Computed values

| Crystal | Case | Method | Remark | Result |
|---|---|---|---|---|
| Mg replacing Ni at the Σ9 (221) symmetric tilt boundary about [1-10] in CsCl-type NiAl | substituting for Ni 2.8 Å from the boundary plane, one solute atom per 0.74 nm² | DFT (r2SCAN) | not checked against measurements | segregation energy from a substitutional site in bulk NiAl (negative if bound) -0.33 eV |
| Co substituting for Ni at the coincidence interface of NiAl(110) with Ta-terminated WC-type TaN(0001) | one solute atom per 1.51 nm², matched at 13:20 surface cells, rotated by 16.1°, TaN strained by 1.5% and -0.6% | DFT (PBEsol) | not checked against measurements; an idealized interface, with no sites tried inside the TaN | segregation energy from a substitutional site in bulk NiAl (negative if bound) (most stable site) 0.01 eV |